Simulation summary

Q: What does HSE06 on r²SCAN geometries give for an H atom (neighbours In at 1.83 Å (which has 5 O), In at 1.97 Å (4 O); nearest O at 2.79 and 2.79 Å) at an O vacancy holding one H (charge 0; as H on metal; the missing O was bonded to 3 In; nearest metals In at 2.0 Å, In at 2.1 Å, In at 2.1 Å, Ga at 3.5 Å and In at 3.8 Å) in amorphous multicomponent oxide with In, Ga and Zn cations in a mole ratio of 3:1:1 (remark: not checked against measurements; a learned potential made the glass; it may ionize in a larger cell; this form is never the stable one in HSE06)?
A: The ¹H isotropic hyperfine coupling constant is 89 MHz, the ¹H hyperfine coupling tensor principal component (smallest in magnitude) is 85.0 MHz, the ¹H hyperfine interaction along the principal axis of second-strongest coupling is 87.0 MHz and the largest-magnitude principal value of the ¹H hyperfine tensor is 94.0 MHz.

Task: estimate the r²SCAN molecular dynamics result for the recoil ejection of HfF from the surface of initially bare amorphous HfO2, with O replaced by 2 F at 2.5 per nm² (centre-of-mass kick of 17.18 eV on HfF along the outward normal, anchored by 2 Hf-O and 2 Hf-F bonds, Hf 1.83 Å under the highest atom, 1.19 nm² cell, 0 K, one trajectory, fragment defined as the kicked atoms plus attached ligands, excluding any that came off) (remark: a learned potential made the glass).
Answer: normal kinetic energy of the departing fragment at 14.13 fs 15.01 eV, normal kinetic energy of the departing fragment at 28.4 fs 10.82 eV, normal kinetic energy of the departing fragment at 44.56 fs 6.49 eV, normal kinetic energy of the departing fragment at 66.74 fs 4.07 eV, normal kinetic energy of the departing fragment at 92.2 fs 3.42 eV and normal kinetic energy of the departing fragment at 120.94 fs 3.91 eV

Q: What does PBEsol + non-self-consistent spin-orbit coupling on rescaled r²SCAN geometries give for a free-standing 0.21 nm thick (110) film of PtAl2 (Fm-3m) (1 atomic layer)?
A: The electronic density of states at the Fermi energy, N(EF) is 0.600 states/(eV atom).

Task: estimate the r²SCAN+rVV10 result for the ligand transfer F* + B(CH3)3 → CH3* + BF(CH3)2, which hands CH3 to a top Li atom (originally bonded to 5 F) on LiF (100) (in-plane supercell area: 1.18 nm2) (remark: the ligand ends on another atom).
Answer: ΔZPE of reaction (separated reactants → separated products) -0.04 eV

Q: What does rev-vdW-DF2 give for the reaction Mo(N(CH3)2)4* → Mo(CH3NCH2)(N(CH3)2)3* + H* on Si-terminated tetragonal MoSi2(112) precovered with 3.6 N(CH3)2 per nm² (periodic surface cell of 1.65 square nanometres) (remark: this method missed its lab check on clean surfaces' barriers; the clean surface was searched harder than the layer; it binds differently on the clean surface)?
A: The ΔΔE_TS (covered − clean, each vs. gas phase) is 2.24 eV.

Q: What does r²SCAN give for an O atom (bonded to 2 In and 1 Ga; 2.60 Å from the defect) at interstitial H (charge -1; as H on metal; nearest metals In at 1.8 Å, In at 2.1 Å, In at 3.1 Å, Ga at 3.3 Å and Ga at 3.3 Å) in amorphous indium gallium oxide with an atomic In:Ga ratio of 1:1 (remark: not checked against measurements; a learned potential made the glass; usually not the lowest form at this charge; includes a lasting rearrangement of the glass; without the cell's charged background, about 0.2 eV higher per unit of positive charge; with the core hole its sign may differ)?
A: The initial-state oxygen 1s core-electron binding energy minus its mean value in the film without defects is -0.45 eV and the defect-induced initial-state shift in the O 1s binding energy of the same atom is -0.02 eV.

Q: What does LDA give for HfO2:Se in the polar Pca21 orthorhombic phase, 1.56% anion-site substitution (supercell of Hf32O63Se, σij = 0 for all components)?
A: The mean strain-clamped static permittivity, electronic plus ionic is 21.8, the clamped static relative permittivity along a (long axis) is 19.7, the clamped static relative permittivity along b is 24.1 and the εc at fixed strain (static, polar axis) is 21.5.

Q: What does r²SCAN+rVV10 give for a free-standing (0001) film of 6 cation layers cut from hexagonal (P-3m1) La2O3 (indexed on a 3.9 × 3.9 × 6.1 Å cell, 2×2 cell, bare, doped with 2 N for O and 1 O vacancy per 53 Å² cell, dopants in the middle layers) (remark: not checked against measurements)?
A: The mean cation CN of N is 6, the average nearest-neighbor bond length of N is 2.695 angstrom, the average atoms-in-molecules (AIM) charge on nitrogen is -1.77 e, the minimum N–N separation is 3.93 angstrom, the d_min(N–V_O) is 2.88 angstrom and the avg. bond-vector change (far from dopants) is 0.04 angstrom.

Task: estimate the HSE06 at r²SCAN's lattice result for B on Ga's site next to O on N's site in wurtzite GaN (P63mc) (charge +1, Cs symmetry, local vibrational mode: the 3rd highest of 10, mostly of atoms other than the defect's B and O).
Answer: harmonic vibrational wavenumber 810 cm^-1

Q: What does HSE06+rVV10 on r²SCAN+rVV10 geometries give for one Cs atom on free-standing monolayer h-BN with a 21.8° tilt boundary of pentagons and heptagons, with N-N bonds (remark: not checked against measurements)?
A: The energy barrier for passing through the monolayer from its lowest-energy site is 9.98 eV.

Task: estimate the HSE06 at r²SCAN's lattice result for a carbon–magnesium defect pair (C(O)–Mg(Zr)) in monoclinic zirconium oxide (net charge -2, oxygen site of coordination number 3, defect symmetry C1).
Answer: carbon–oxygen bond distance in the defect center 1.514 angstrom

Q: What does collision-limit rate theory on ωB97M-V//ωB97X-D3(BJ) give for the protolytic elimination of HBr from Sc(NH2)2Br + NH3 to form Sc(NH2)3 in the gas phase (remark: this method missed its lab check on rates; no saddle was found, and the real rate may be far lower; the pair may be trapped as a complex)?
A: The base-10 logarithm of an upper limit to the limiting high-pressure rate constant k∞ in cm³ molecule⁻¹ s⁻¹ at 100 °C is -27.2, the base-10 logarithm of an upper limit to the limiting high-pressure rate constant k∞ in cm³ molecule⁻¹ s⁻¹ at 200 °C is -23.4, the base-10 logarithm of an upper limit to the limiting high-pressure rate constant k∞ in cm³ molecule⁻¹ s⁻¹ at 300 °C is -20.9 and the base-10 logarithm of an upper limit to the limiting high-pressure rate constant k∞ in cm³ molecule⁻¹ s⁻¹ at 400 °C is -19.1.

Q: What does collision-limit rate theory on r²SCAN-D4//ωB97X-D3(BJ) give for gas-phase ligand exchange between Hf(CH3)Cl3 and Al(CH3)3 to form Hf(CH3)2Cl2 and Al(CH3)2Cl (remark: not checked against measurements; no saddle was found, and the real rate may be far lower)?
A: The base-10 logarithm of an upper limit to the limiting high-pressure rate constant k∞ in cm³ molecule⁻¹ s⁻¹ at 100 °C is -12.2, the base-10 logarithm of an upper limit to the limiting high-pressure rate constant k∞ in cm³ molecule⁻¹ s⁻¹ at 200 °C is -11.4, the base-10 logarithm of an upper limit to the limiting high-pressure rate constant k∞ in cm³ molecule⁻¹ s⁻¹ at 300 °C is -10.9 and the base-10 logarithm of an upper limit to the limiting high-pressure rate constant k∞ in cm³ molecule⁻¹ s⁻¹ at 400 °C is -10.5.

Task: estimate the PBEsol on rescaled r²SCAN geometries result for interstitial I in TaC (Fm-3m) (I takes a site of C and pushes that atom out, under 1 bar each of HI and H2, if no compound forms) (remark: not checked against measurements; the small cell strains the interstitial, raising its energy).
Answer: common logarithm of the equilibrium I-to-host atom ratio in solid solution at 100 °C -193.1, common logarithm of the equilibrium I-to-host atom ratio in solid solution at 400 °C -109.3 and common logarithm of the equilibrium I-to-host atom ratio in solid solution at 800 °C -70.4

Q: What does PBEsol on HSE06 geometries give for F on O's site next to Hf on Al's site in θ-Al2O3 (C2/m) (charge -1, spin 1/2, on the O site with 3 Al at a mean 1.83 Å and the Al site with 6 O at a mean 1.93 Å, about C1 symmetry, nucleus: Hf with 5 O at 2.07 to 2.38 Å and 1 F at 2.20 Å, part of the defect and with the most spin) (remark: hardly checked against measurements for such a metal; the orbital term is left out, and may be large; the isotropic part lacks core polarization)?
A: The isotropic hyperfine coupling constant of ¹⁷⁷Hf is 26.3 MHz and the ¹⁷⁷Hf dipolar HFC A_dip (A∥ = A_iso + 2A_dip) is -14.9 MHz.

Task: estimate the r²SCAN result for BP (F-43m) with Be replacing 1.56% of the B atoms (6.7×10²⁰ cm⁻³) (neutral dopants on a regular lattice, r2SCAN cell of the dopant-free crystal) (remark: not checked against measurements).
Answer: mean stress-free linear lattice strain 0.127 %, linear lattice strain per unit dopant concentration 1.90 Å^3 and calculated band gap change due to dopant-induced lattice strain alone 0.005 eV

Q: What does r²SCAN+rVV10//rev-vdW-DF2 give for the reaction Pt(CH3)2(cod)* + O* → Pt(CH2)(CH3)(cod)* + OH* on Pt(111) (cod: 1,5-cyclooctadiene) (remark: the same calculation in rev-vdW-DF2 missed its lab check; a lower path, on which other bonds change too, may exist; a much lower path may exist)?
A: The Ea relative to separately adsorbed reactants is 1.77 eV.

Q: What does RPBE//r²SCAN+rVV10 give for the ligand transfer F* + Al(C2H5)3 → C2H5* + AlF(C2H5)2, which hands C2H5 to a top Al atom (originally bonded to 5 F) on α-AlF3(01-12) (CN = 5 site) (in-plane supercell area: 1.92 nm2) (remark: not checked against measurements)?
A: The E_ads before reaction (negative = bound) is -0.35 eV, the energy change from the separated reactants to the products as adsorbed, desorption not included is 0.64 eV and the ΔE (separated reactants → separated products, most stable surface structure found) is 0.73 eV.

Task: estimate the rev-vdW-DF2//r²SCAN+rVV10 result for SiH2(NMe2)2 adsorbed on Si(111), with one H on each top Si atom (adsorbed without dissociation, 0.87/nm²) (remark: not checked against measurements).
Answer: binding energy to the surface (negative if bound) -0.40 eV

Q: What does PBE0-D3(BJ)//ωB97X-D3(BJ) give for the gas-phase abstraction Si(CH3)3(N(CH3)2) + O → Si(CH3)3(N(CH2)(CH3)) + OH (remark: the same calculation in ωB97M-V missed its lab check on activation energies)?
A: The 298 K activation enthalpy for the triplet channel measured from the separated-reactant asymptote is -21.9 kJ/mol.

Task: estimate the r²SCAN+rVV10//rev-vdW-DF2 result for the reaction Al(CH3)2(Cp)* → Al(CH3)2* + (Cp)* on Al/Co-terminated CoAl(110) (remark: the same calculation in rev-vdW-DF2 missed its lab check; an adsorbate's ring lies on the surface, and has nearly left its metal; a lower path, on which other bonds change too, may exist; the slab's lower magnetic state isn't used; further bonds break past the saddle).
Answer: intrinsic activation energy of the surface step, from the adsorbed reactant 0.20 eV

Q: What does HSE06-D3(BJ)//r²SCAN+rVV10 give for the etch step SF4(g) → F (on 1 Ti) + SF3 (on 1 O) (SF4 breaking its S-F bond) on anatase TiO2 (101) surface without adsorbates (lateral cell size: 1.16 nm²) (remark: not checked against measurements; the adsorbed state has already changed a bond)?
A: The adsorption energy E_ads before reaction (negative = exothermic) is -0.96 eV.

Task: estimate the rev-vdW-DF2//r²SCAN+rVV10 result for the reaction O-H* + O-BF2* → (O)2BF* + HF (later ligand exchange; following O-H* + BF3 → O-BF2* + HF; the grafted B is bonded to one O and one OH of the surface) on OH-functionalized amorphous SiO2 (4.1 groups/nm²) (computational cell spanning 1.45 nm^2) (remark: not checked against measurements; one patch of a glass that a learned potential made).
Answer: energy of the separated products relative to the initial state 0.75 eV, reaction energy to separated products at the most favourable site found 0.55 eV, reaction energy to the bound products, pre-desorption 0.43 eV and energy cost of releasing the product molecule from the surface into the gas phase 0.32 eV

Q: What does r²SCAN give for interstitial H in amorphous In-Mg oxide (In:Mg = 5:1) (mean over sites) (remark: a learned potential made the glass; not checked against measurements; in r2SCAN it would probably ionise first at some sites)?
A: The lowest barrier for a single H hop between metal atoms, charge state -1 is 0.70 eV.

Task: estimate the r²SCAN-D4//rev-vdW-DF2 result for solid Ni(tBu-dad)2 (molecular crystal, space group P21/c) (remark: the same calculation in rev-vdW-DF2 missed its lab check on differences between like compounds).
Answer: static sublimation energy without vibrational contributions 113.1 kJ/mol, ΔH_sub(298 K) 110.2 kJ/mol and D4 dispersion contribution to the static sublimation energy 81.9 kJ/mol

Task: estimate the r²SCAN+rVV10 result for a C atom (in CH3; bonded to 3 H, and to O of the surface) of reacted AlMe2Cl (split into CH3AlCl (on Cu and O) and CH3O (with O from the slab, with no bond to the surface)) on bare Cu2O(111) (coverage 0.81 per nm²) (remark: another termination may be more stable; the surface is metastable, as it has a lower form; other products may be lower).
Answer: C-H bond distance 1.09 angstrom, C(adsorbate)-O(surface) bond distance 1.44 angstrom and perpendicular height above the outermost heavy atom of the adsorbate-free substrate 2.2 angstrom

Task: estimate the HSE06 result for an N dangling bond (backed by two Si and one Ga) with added F near the interface of Si3N4 on the polar faces of Al0.25Ga0.75N (1.4 Å into the amorphous Si3N4 from interface 1, the metal face, (0001), of Al0.25Ga0.75N against Si3N4) (remark: one site in one model; the site was built around H, so may be tight; a lower structure may be missing; the passivant doesn't stay bonded at the defect; the defect moves or rebonds away from this site; not checked against measurements).
Answer: fluorine binding energy relative to the interstitial 4.7 Å inside amorphous Si3N4, with the Fermi level at the middle of the Al0.25Ga0.75N band gap (positive if bound) -1.09 eV and F binding energy (positive if bound) relative to interstitial F 4.7 Å into amorphous Si3N4, Fermi level at the CBM of Al0.25Ga0.75N -1.94 eV

Q: What does ωB97X-D3(BJ) give for the protolytic elimination of HBr from TaBr5 + PH3 to form Ta(PH2)Br4 in the gas phase?
A: The length of the first reactant's tantalum–bromine bond undergoing reaction is 2.46 angstrom, the Mayer bond order (MBO) of the reactive Ta–Br bond in the first reactant is 1.15, the q(Ta) (Hirshfeld, reactant 1) is 0.48 e, the R_H–P (reacting bond in reactant 2) is 1.42 angstrom and the MBO(H–P) for the reacting bond in the second reactant is 0.98.

Q: What does r²SCAN+rVV10 give for a substrate-free HfO2 film 6 cation layers thick, cut parallel to the (101) plane of the tetragonal P42/nmc crystal (Miller indices based on a 3.6 × 3.6 × 5.2 Å unit cell, unpassivated, 1 Ca_Hf + 1 V_O per 45 Å² cell, Ca in the first subsurface cation layer) (remark: not checked against measurements; the doped film is only metastable)?
A: The mean doping-induced bond-vector change in cation layer 1 from the dopant-side face is 0.52 angstrom, the mean doping-induced bond-vector change in cation layer 2 from the dopant-side face is 0.37 angstrom, the mean doping-induced bond-vector change in cation layer 3 from the dopant-side face is 0.15 angstrom, the mean doping-induced bond-vector change in cation layer 4 from the dopant-side face is 0.05 angstrom, the mean doping-induced bond-vector change in cation layer 5 from the dopant-side face is 0.02 angstrom and the mean doping-induced bond-vector change in cation layer 6 from the dopant-side face is 0.01 angstrom.

Task: estimate the r²SCAN on r²SCAN+rVV10 geometries result for the reaction Si-C + CH3OH → Si-OCH3 + H-C of one molecule with one Si-C bond in amorphous SiOCN network in which 11% of the atoms are hydrogen (simulation cell Si40O40N18C10H14) (for one representative 1.84 Å Si–C bond, attacked Si coordinated by 1 O and 3 C, leaving C by 2 H and 2 Si, at 105°, 109° and 114° to the breaking bond) (remark: not checked against measurements; the glass is a bond-switching model).
Answer: pre-reactive complex energy relative to the separated reactants (free molecule and empty glass) -0.45 eV

Q: What does r²SCAN with a full core hole give for an O atom (neighbours Ga at 1.87 Å (which has 4 O), Ga at 1.91 Å (4 O), Ga at 1.93 Å (4 O)) in amorphous indium gallium oxide with an atomic In:Ga ratio of 1:2 (quenched, defect-free, sample ID 2, 1 eV broadening applied, energy calibrant: measured ZnO peak) (remark: not checked against measurements; a learned potential made the glass)?
A: The peak absorption cross section at the oxygen K edge (1st peak out of 2) is 1.42 Mb and the absolute height of the 2nd of 2 peaks in the oxygen K-edge absorption spectrum is 0.91 Mb.

Q: What does RPBE on r²SCAN geometries give for vacancy-assisted rhodium migration in Ni2Al3 (P-3m1, no. 164) (substituting for Ni, as a complex with a vacant Ni site) (remark: not checked against measurements; activation energies built on it missed their lab check)?
A: The migration barrier within the (001) plane is 2.50 eV, the upper bound on the barrier to 3D long-range migration, Em is 2.54 eV and the highest saddle-point energy for solute jumps, relative to the most stable solute–vacancy pair is 2.54 eV.